{"compound": "(001)-oriented monoclinic GeO2 surface", "system": "9.6 Å thick film", "method": "r²SCAN", "valence band maximum below the vacuum level [eV]": 7.9}
{"compound": "(10-10)-oriented trigonal ScAg2InO4 surface", "space_group": "P-3m1", "system": "5.6 Å thick film", "method": "GGA-PBEsol", "valence band maximum below the vacuum level [eV]": 5.5}
{"compound": "(11-20)-oriented trigonal KLiMnCl6 surface", "space_group": "P312", "system": "6.2 Å thick film", "method": "HSE", "valence band maximum below the vacuum level [eV]": 8.3}
{"compound": "plumboselite (Pb3SeO5)", "space_group": "Cmc21", "system": "two-dimensional crystal, 2-layer-thick film", "method": "rVV10", "valence band maximum below the vacuum level [eV]": 5.5}
{"compound": "(10-10)-oriented hexagonal CaAuSb surface", "space_group": "P63mc", "system": "12.1 Å thick film", "method": "SG4", "valence band maximum below the vacuum level [eV]": 3.9}
{"compound": "(100)-oriented monoclinic Mg2HfO4 surface", "space_group": "C2/m", "system": "15.8 Å thick film", "method": "HISS+SOC", "valence band maximum below the vacuum level [eV]": 8.0}
{"compound": "(100)-oriented monoclinic Rb2ZnAsH surface", "space_group": "P21/m", "system": "13.4 Å thick film", "method": "GGA-PBEsol", "valence band maximum below the vacuum level [eV]": 2.4}
{"compound": "(010)-oriented monoclinic SiGe surface", "space_group": "Cm", "system": "hydrogen-terminated film, 7.9 Å thick", "method": "GGA-PBEsol", "valence band maximum below the vacuum level [eV]": 4.6}
{"compound": "alpha-V2O5", "space_group": "Pmmn", "system": "(100) surface, 8.8 Å film", "method": "GGA-PBEsol", "valence band maximum below the vacuum level [eV]": 7.2}
{"compound": "(10-10)-oriented rhombohedral Tl2MnGeCl6 surface", "space_group": "R-3", "system": "8.3 Å thick film", "method": "HISS", "remark": "not the ground state", "valence band maximum below the vacuum level [eV]": 7.3}
{"compound": "(001)-oriented wolframite-type InVO4 surface", "system": "4.9 Å thick film", "method": "r²SCAN", "valence band maximum below the vacuum level [eV]": 8.4}
{"compound": "(100)-oriented orthorhombic Sr2CeO4 surface", "space_group": "Pbam", "system": "9.1 Å thick film", "method": "HSE", "valence band maximum below the vacuum level [eV]": 5.8}
{"compound": "tetragonal zircon BiVO4", "space_group": "I41/amd", "system": "(100) surface, 7.3 Å film", "method": "GGA-PBEsol", "valence band maximum below the vacuum level [eV]": 7.4}
{"compound": "(11-20)-oriented trigonal LaYCu2O4 surface", "space_group": "P-3m1", "system": "7.3 Å thick film", "method": "vdW-DF3-opt2", "valence band maximum below the vacuum level [eV]": 4.1}
{"compound": "(010)-oriented orthorhombic SrCuCo2F8 surface", "space_group": "Cmmm", "system": "7.2 Å thick film", "method": "r²SCAN", "valence band maximum below the vacuum level [eV]": 5.8}
{"compound": "NaO", "space_group": "Cmce", "system": "(110) surface, 10.7 Å film", "method": "N12-SX", "valence band maximum below the vacuum level [eV]": 4.2}
{"compound": "(100)-oriented tetragonal Rb2PdH4 surface", "space_group": "P42/mnm", "system": "8.7 Å thick film", "method": "HSE", "valence band maximum below the vacuum level [eV]": 5.2}
{"compound": "(100)-oriented tetragonal NaLi2CrO4 surface", "space_group": "I-42m", "system": "12.5 Å thick film", "method": "HSE", "valence band maximum below the vacuum level [eV]": 6.4}
{"compound": "(010)-oriented orthorhombic CdZn4S3Te2 surface", "space_group": "Imm2", "system": "8.1 Å thick film", "method": "GGA-PBEsol", "valence band maximum below the vacuum level [eV]": 4.9}
{"compound": "GaB2P2Sb", "space_group": "P3m1", "system": "(11-20) surface, 3.6 Å film", "method": "HLE16", "valence band maximum below the vacuum level [eV]": 6.5}
{"compound": "(100)-oriented tetragonal Tl2ZnF4 surface", "space_group": "I4/mmm", "system": "10.3 Å thick film", "method": "EV93", "valence band maximum below the vacuum level [eV]": 5.5}
{"compound": "HfGeO4", "space_group": "I41/a", "system": "(101) surface, 13.2 Å film", "method": "GGA-PBEsol", "valence band maximum below the vacuum level [eV]": 6.2}
{"compound": "(11-20)-oriented rhombohedral SrNiF6 surface", "space_group": "R-3m", "system": "3.6 Å thick film", "method": "r2SCAN-L", "valence band maximum below the vacuum level [eV]": 8.6}
{"compound": "BeCd3S4", "space_group": "I-42m", "system": "(100) surface, 14.0 Å film", "method": "HSEsol", "valence band maximum below the vacuum level [eV]": 6.8}